Simulation summary

formula	case	theory	remark	result
a 5-layer stack of GaSe in AbbA CaaC AbbA CaaC AbbA stacking	sites lettered from the bottom, anions in capitals	rev-vdW-DF2 with spin-orbit coupling	not checked against measurements	valence band maximum relative to the vacuum above (at 0.07 of the way from Γ to K) -5.363 eV; share of the valence band maximum on layer 1 from the bottom 10 %; share of the valence band maximum on layer 2 from the bottom 24 %; share of the valence band maximum on layer 3 from the bottom 31 %; share of the valence band maximum on layer 4 from the bottom 24 %; share of the valence band maximum on layer 5 from the bottom 10 %
SnS monolayer (SnS structure type)	at -2% strain along the armchair axis with the other axis held, relaxed from a polar start	PBEsol with spin-orbit coupling	not checked against measurements; it has no polar well	valence band maximum relative to the vacuum above (at 0.80 of the way from Γ to Y) -4.390 eV; conduction band minimum relative to the vacuum above (at 0.80 of the way from Γ to X) -3.221 eV